Simulation summary

- monoclinic MoO2 (P2_1): r²SCAN bulk elastic modulus 227 GPa